Ga₂BaSe₄ (#66) / HSE06 / enthalpy of formation -1.26 eV per atom
IrAg₂Sc₃ (#164) / LDA / calculated bandgap 0.00 eV
Zr₂N (#162) / r²SCAN / enthalpy of formation -1.34 eV per atom
TiLiTe₂ (#164) / GAM / density of states N(E) averaged over approximately EF ± 0.2 eV 0.529 states/eV per atom / average Fermi velocity 1.198 10⁵ m/s / DOS spin polarization near EF 99.45 % / largest atomic spin magnetic moment 1.002 μ_B